First-principles data

When CrB-type NiB(111) on a fcc Cu(100) substrate, lattice match 3 is calculated with r2SCAN+rVV10, the work per unit area to separate the interface into two free surfaces is 3.53 J m⁻², the shortest film–substrate distance is 1.98 angstrom and the junction contact potential is 0.792 eV.
We ran r2SCAN+rVV10 on trigonal Ta2C(10-10) on a rhombohedral CuInO2(01-12) substrate (remark: this method failed a lab check: work of separation) and found that its work per unit area to separate the interface into two free surfaces is 3.56 J m⁻².
We ran r2SCAN+rVV10 on L21 Co2FeAl(111) on a hexagonal MoSe2(0001) substrate (remark: this method failed a lab check: work of separation) and found that its work per unit area to separate the interface into two free surfaces is 1.33 J m⁻².
When CsCl-type NdHg(100) on a tetragonal ThOTe(001) substrate is calculated with r2SCAN+rVV10 (remark: this method failed a lab check: work of separation), the work per unit area to separate the interface into two free surfaces is 1.51 J m⁻².
We ran r2SCAN+rVV10 on rhombohedral ZrCl2(0001) on a tetragonal MnO2(100) substrate and found that its work per unit area to separate the interface into two free surfaces is 0.418 J m⁻², its shortest film–substrate distance is 3.10 angstrom and its interfacial dipole shift is -2.75 eV.
When tetragonal YB4(001) on an orthorhombic TiSi(210) substrate is calculated with r2SCAN+rVV10, the work per unit area to separate the interface into two free surfaces is 2.89 J m⁻², the shortest film–substrate distance is 2.01 angstrom and the junction contact potential is 0.0745 eV.
We ran r2SCAN+rVV10 on cubic TiN(100) on a 1:2 ordered perovskite Ba3MgNb2O9(01-11) substrate (remark: this method failed a lab check: work of separation) and found that its work per unit area to separate the interface into two free surfaces is 2.92 J m⁻².
When Re(0001) on top of MgO(001) (rock salt structure) is calculated with r2SCAN+rVV10 (remark: this method failed a lab check: a work of adhesion's change between two substrates), the reversible work per unit area to separate the interface into two free surfaces is 0.870 J m⁻², the min(W_sep, 2γ_metal) is 0.867 J m⁻² and the Young contact angle θY is 137 deg.
When β-Ta2N(0001) on a cubic LuMg(111) substrate is calculated with r2SCAN+rVV10, the work per unit area to separate the interface into two free surfaces is 3.35 J m⁻², the shortest film–substrate distance is 2.15 angstrom and the junction contact potential is 1.89 eV.
When rhombohedral Bi3Se4(0001) on an orthorhombic YSi(001) substrate, lattice match 2 is calculated with r2SCAN+rVV10, the work per unit area to separate the interface into two free surfaces is 1.40 J m⁻², the shortest film–substrate distance is 2.33 angstrom and the junction contact potential is 1.37 eV.
When hexagonal Zn(0001) on a NaCl-type ThGe(100) substrate is calculated with r2SCAN+rVV10, the work per unit area to separate the interface into two free surfaces is 1.45 J m⁻², the shortest film–substrate distance is 2.46 angstrom and the junction contact potential is 0.489 eV.
When Fm-3m CaTe(100) on I-43m Ca4Al6O13(100) is calculated with r2SCAN+rVV10, the work per unit area to separate the interface into two free surfaces is 0.998 J m⁻², the shortest film–substrate distance is 2.19 angstrom and the interfacial dipole shift is 2.39 eV.
We ran r2SCAN+rVV10 on Fm-3m ZrO2(111) on P63/mmc GaS(0001) and found that its work per unit area to separate the interface into two free surfaces is 0.461 J m⁻², its shortest film–substrate distance is 3.20 angstrom and its interfacial dipole shift is 0.704 eV.
We ran r2SCAN+rVV10 on trigonal GeO2(10-10) on a tetragonal Zr3GeO8(101) substrate and found that its work per unit area to separate the interface into two free surfaces is 2.74 J m⁻², its shortest film–substrate distance is 1.75 angstrom and its interfacial dipole shift is 2.58 eV.
When rhombohedral NaLuS2(10-14) on a monoclinic Bi2Se3O10(100) substrate is calculated with r2SCAN+rVV10, the work per unit area to separate the interface into two free surfaces is 0.746 J m⁻², the shortest film–substrate distance is 2.22 angstrom and the interfacial dipole shift is -1.38 eV.
We ran r2SCAN+rVV10 on C2/c ZnSiO3(110) on R-3m CsICl2(01-12) and found that its work per unit area to separate the interface into two free surfaces is 0.464 J m⁻², its shortest film–substrate distance is 2.38 angstrom and its interfacial dipole shift is 1.22 eV.
We ran r2SCAN+rVV10 on tetragonal AgLaOS(102) on a PbFCl-type LaSF(001) substrate and found that its work per unit area to separate the interface into two free surfaces is 1.24 J m⁻², its shortest film–substrate distance is 2.32 angstrom and its interfacial dipole shift is -0.864 eV.
We ran r2SCAN+rVV10 on hexagonal Ni3N(0001) on a cubic ScPd3(110) substrate and found that its work per unit area to separate the interface into two free surfaces is 3.43 J m⁻², its shortest film–substrate distance is 2.36 angstrom and its junction contact potential is 0.828 eV.
We ran r2SCAN+rVV10 on cation-ordered rock-salt Li3NbO4(100) on a hexagonal LaSeF(10-10) substrate and found that its work per unit area to separate the interface into two free surfaces is 0.546 J m⁻², its shortest film–substrate distance is 1.83 angstrom and its interfacial dipole shift is -0.320 eV.
When L21 Co2FeAl(111) on a trigonal La2O3(01-11) substrate, lattice match 2 is calculated with r2SCAN+rVV10 (remark: this method failed a lab check: work of separation), the work per unit area to separate the interface into two free surfaces is 1.64 J m⁻².
When PbFCl-type LaSF(001) on a cubic InP(100) substrate, lattice match 2 is calculated with r2SCAN+rVV10, the work per unit area to separate the interface into two free surfaces is 1.09 J m⁻², the shortest film–substrate distance is 2.76 angstrom and the interfacial dipole shift is -0.0216 eV.
When Fm-3m Yb(110) on P21/c Pt5Se4(001) is calculated with r2SCAN+rVV10, the work per unit area to separate the interface into two free surfaces is 2.89 J m⁻², the shortest film–substrate distance is 2.76 angstrom and the junction contact potential is -2.51 eV.
We ran r2SCAN+rVV10 on Pm-3m Sr3BiN(110) on Fd-3m Si(110), fit 4 and found that its work per unit area to separate the interface into two free surfaces is 1.31 J m⁻², its shortest film–substrate distance is 1.73 angstrom and its interfacial dipole shift is -3.06 eV.
We ran r2SCAN+rVV10 on Fm-3m NaCl(100) on P42/nmc ZrO2(100), fit 2 and found that its work per unit area to separate the interface into two free surfaces is 0.630 J m⁻², its shortest film–substrate distance is 2.21 angstrom and its interfacial dipole shift is -0.183 eV.